At the HSE06 level, the (100) surface of Zr4TaC4 in I4/m (14.5 Å film) (remark: doubtful: it includes the strain energy of another functional's geometry) shows an E_surf of 2.43 J m⁻².
At the EAM (force field) level, the (11-20) surface of Fe2PtNi in R-3m (7.8 Å film) shows an E_surf of 2.35 J m⁻².
According to r2SCAN, Al3Ag (100) in Pmmn, no. 59 (8.7 Å slab) has an E_surf of 1.00 J m⁻².
At the r2SCAN level, Al5Ta4 (100) in I4/mmm, no. 139 (8.8 Å slab) shows an E_surf of 2.07 J m⁻².
According to r2SCAN+SOC, AlPtLaSi2 (100) in I4mm, no. 107 (10.9 Å slab) has an E_surf of 1.07 J m⁻².
According to PBEsol, ZrHf2N (100) in Cmmm, no. 65 (4.8 Å slab) has an E_surf of 1.93 J m⁻².
According to MEAM (force field), Ni3Co4Fe (11-20) in R3m, no. 160 (6.1 Å slab) has an E_surf of 2.07 J m⁻².
At the HSE06 level, AgNiF2 (11-20) in R-3m, no. 166 (8.7 Å slab) (remark: doubtful: it includes the strain energy of another functional's geometry) shows an E_surf of 0.65 J m⁻².
At the MACE-MPA-0 (machine-learned potential) level, Zn2Fe (110) in I4/mmm, no. 139 (5.5 Å slab) shows an E_surf of 1.23 J m⁻².
According to r2SCAN, Bi2HgSn2 (100) in P-1, no. 2 (8.8 Å slab) (remark: doubtful: it includes the strain energy of another functional's geometry) has an E_surf of 0.32 J m⁻².
At the HISS level, NbK3Se2Te2 (110) in Fmm2, no. 42 (20.2 Å slab) (remark: doubtful: it includes the strain energy of another functional's geometry) shows an E_surf of 0.17 J m⁻².
According to N12, the (001) surface of Cu2InSi in P21/m (12.5 Å film) (remark: doubtful: it includes the strain energy of another functional's geometry) has an E_surf of 0.72 J m⁻².